DFT results

* α-cristobalite SiO2(101) with a single-silanol density of 4.9 nm⁻², band of the antisymmetric N-C stretch of CH3 bonded to N (2 modes per cell) at the reacting site after the step Al-O-H* + Hf(NMe2)4 → Al-O-Hf(NMe2)3* + HNMe2 (earlier: AlMe3 monomer binds at O-H and loses Me as CH4, then H2O replaces the grafted group's Me with OH, releasing CH4 (twice)), cell area 1.6 nm²: r²SCAN+rVV10 (remark: not checked against measurements; the product may have lower forms) IR intensity per cell with the field normal to the surface 13 km/mol
* Si(100)-(2×1) with the dangling bond of each dimer atom saturated by H, band of the antisymmetric deformation of CH3 bonded to N (the higher in wavenumber of 2 such; one mode per cell) at the reacting site after the step Si-H* + Hf(NEtMe)4 → Si-NEtMe* + HfH(NEtMe)3, cell area 1.2 nm²: rev-vdW-DF2 (remark: not checked against measurements; the product may have lower forms) IR intensity per cell with the field normal to the surface 0.0 km/mol